Computed values

Calculations on Mg$_{2}$Cd$_{2}$S$_{3}$Se (Cm, #8) with r²SCAN yield a computed smallest direct gap of 2.326 eV.
With BEEF-vdW, we obtain for Pt$_{5}$NiGeSi$_{2}$ (Amm2, #38) a density of states within about 0.2 eV of the Fermi level of 0.235 states/eV per atom.
Calculations on Ag2AlGaSe4 (Pc) with HSE06 yield a computed band gap of 1.96 eV.
With r²SCAN, we obtain for a neutral niobium vacancy in NbMoN$_{2}$ (Pmma, #51) (32-atom cell) a mean outward shift of the defect site's first shell of neighbours of 0.030 Å and a largest shift of a host atom of 0.140 Å.
Calculations on BaV$_{2}$F$_{6}$ (P$\bar{3}$1m, #162) with PBEsol (remark: not the ground state) yield a largest spin moment on one atom of 2.365 μB.
Calculations on Hg$_{3}$SSe$_{2}$ (Cc, #9) with PBEsol yield a volume of 27.8 Å³/atom.
With HSE06, we obtain for the InNiBi (110) surface (F$\bar{4}$3m, #216) (11.2 Å film) a work function of 4.29 eV.
With rev-vdW-DF2, we obtain for the Sc$_{2}$InS (11$\bar{2}$0) surface (R3m, #160) (7.0 Å film) a density of states within about 0.2 eV of the Fermi level of 0.867 states/eV per atom.
With PBEsol, we obtain for La$_{2}$BiTe (I4$_{1}$/amd, #141) a density of states within about 0.2 eV of the Fermi level of 0.508 states/eV per atom, a shear modulus (Hill average) of 28.88 GPa, a Young's modulus (Hill average) of 74.20 GPa, an elastic constant C11 of 149.3 GPa, an elastic constant C12 of 11.37 GPa and an elastic constant C13 of 11.79 GPa.
With PET-OMat-S (machine-learned potential), we obtain for the USiSe (100) surface (I4/mmm, #139) (3.9 Å film) a surface energy of 0.95 J/m2.
With r²SCAN, we obtain for a ruthenium substitutional on magnesium in MgVO$_{3}$ (Cmcm, #63) (1 in 6) a lattice constant a of 5.268 Å, a lattice constant b of 9.917 Å, a lattice constant c of 5.331 Å, a mean distance from the doped site to its 5 nearest neighbours of 2.082 Å and a change in volume per atom of 0.447 %.
Calculations on TiGa$_{2}$ (I4$_{1}$/amd, #141) with PBEsol yield a volume of 15.1 Å³/atom.
Calculations on a neutral iridium-on-molybdenum antisite defect (site 2 of 3) in V$_{6}$Mo$_{5}$Ir (Immm, #71) (24-atom cell, from the pure elements) with rMS-RPBEl (remark: doubtful: it includes the strain energy of another functional's geometry) yield a formation energy of -1.18 eV.
Calculations on the (001) surface of Nb5Ru6Pd (Immm) (19.1 Å film) with HSE06 yield a computed band gap of 0.00 eV.
With TASK, we obtain for a sheet of P (P-3m1) (1 layer) an ionization energy of 6.40 eV.
With HSE06, we obtain for the InCrO$_{3}$ (0001) surface (R$\bar{3}$, #148) (9.4 Å film) a largest spin moment on one atom of 2.616 μB.
With HSE06, we obtain for a neutral carbon vacancy (next to 1 Ta and 5 Ti) in TaTi$_{3}$C$_{4}$ (Cmmm, #65) (48-atom cell) a density of states within about 0.4 eV of the Fermi level of 0.175 states/eV per atom.
Calculations on a silver substitutional on palladium (4-fold site) in LaPd$_{2}$Al$_{2}$ (P4/nmm, #129) (1 in 16) with r²SCAN yield a lattice constant a of 4.431 Å, a lattice constant c of 10.10 Å, a mean distance from the doped site to its 4 nearest neighbours of 2.601 Å and a change in volume per atom of 0.498 %.
With LDA, we obtain for the HfRhPtIn (100) surface (I$\bar{4}$m2, #119) (4.2 Å film) a work function of 4.24 eV.
With v2-sregTM, we obtain for FeCo$_{11}$Ni$_{3}$Cu$_{3}$ (P3, #143) (far pair) a density of states within about 0.4 eV of the Fermi level of 0.844 states/eV per atom, a spin polarisation near the Fermi level of -62.60 %, a net spin moment of the cell of 45.55 μB and a largest spin moment on one atom of 2.620 μB.
Calculations on a tin substitutional on indium in Pd$_{2}$InGa (P6$_{3}$/mmc, #194) (1 in 8) with SevenNet-l3i5 (machine-learned potential) yield a substitution energy of 0.07 eV.
Calculations on a neutral zinc-on-scandium antisite defect (next to 4 Al, 3 Pd and 1 Zn) in Sc$_{4}$PdZnAl$_{2}$ (R$\bar{3}$m, #166) (32-atom cell) with r²SCAN yield a density of states within about 0.4 eV of the Fermi level of 0.565 states/eV per atom.
Calculations on the (001) surface of HfMoGe (Pnma) (4.1 Å film) with r²SCAN yield a mean distance to the nearest neighbour of 2.653 Å, a distance between the film's outermost nuclei of 2.619 Å and a shortest distance between two atoms of 2.587 Å.
Calculations on Au$_{2}$Ag (Pnma, #62) with r2SCAN+SOC yield a formation energy of -0.06 eV/atom.